Crystal & System & Functional & Remark & Result \\
\hline
(110) face of bare tantalum & ordered monolayer of the amine C6H7N (R-NH2 → RNH2*, R = phenyl), Γ = 5.21 molecules nm⁻², 2/cell & rev-vdW-DF2 & this kind of calculation missed its lab check; not every molecule is bonded to the surface & height of the monolayer's topmost atom above that of the uncoated surface, excluding hydrogen atoms 7.3 Å \\
removal of CO from gaseous Cr(C$_{6}$H$_{6}$)(CO)$_{3}$ to leave Cr(C$_{6}$H$_{6}$)(CO)$_{2}$ & - & r2SCAN-D4//ωB97X-D3(BJ) & not checked against measurements; the double hybrid and the other functionals disagree; a ground state's spin is unsure & bond dissociation energy (BDE) at 0 K 2.27 eV \\
Si-substituted wurtzite Al$_{0.75}$Sc$_{0.25}$N (cation-site fraction 6.25%) with compensating cation vacancies (cation-site fraction 2.08%) & (0001) film with ε$_{xx}$ = ε$_{yy}$ = +1% in the film plane, one Al$_{32}$Sc$_{12}$Si$_{3}$N$_{48}$ SQS supercell, all dipoles reversed together via the layered hexagonal structure & r2SCAN+rVV10 & - & mean anion–cation relative displacement 1.025 Å; path-averaged effective charge of an anion -3.04 e \\
2×2-reconstructed InN(0001) surface with N adatoms and H coverage & reaction GeH4(g) + H* → GeH3* + H2(g) (exchange with a surface group; the molecule's H atom bonds to the surface group's H atom, and the rest of the molecule stays on the surface) at a surface N adatom, 1.30 nm² slab cell & transition-state theory on r2SCAN+rVV10 & not checked against measurements & lg(r/s⁻¹) per free surface site, gas → TS, 1 Torr, 400 °C -6.8; lg(r/s⁻¹) per free surface site, gas → TS, 1 Torr, 550 °C -5.0; lg(r/s⁻¹) per free surface site, gas → TS, 1 Torr, 700 °C -3.7; lg(k/s⁻¹), adsorbed state → TS, at 400 °C -0.4; lg(k/s⁻¹), adsorbed state → TS, at 550 °C 1.7; lg(k/s⁻¹), adsorbed state → TS, at 700 °C 3.2 \\